r2SCAN gives Ni12AlAs3 [P4/mmm] an average volume per atom of 11.1 A^3/atom. r²SCAN+rVV10 predicts that SbNH3F6 [C2/c] has an average volume per atom of 10.4 A^3/atom. r2SCAN predicts that HfPt2Zn [Fm-3m] has an average volume per atom of 16.3 A^3/atom. r²SCAN+rVV10 predicts that CoThI [P-3m1] has an average volume per atom of 27.5 A^3/atom. r²SCAN+rVV10 gives SmPaSe4 [No. 12] an average volume per atom of 30.9 A^3/atom. r²SCAN+rVV10 predicts that Na2AgRhBr6 [No. 146] has an average volume per atom of 25.9 A^3/atom. r²SCAN+rVV10 predicts that Sb3Te [No. 25] has an average volume per atom of 30.4 A^3/atom. r2SCAN gives RbSr2BiO5 [No. 71] an average volume per atom of 17.2 A^3/atom.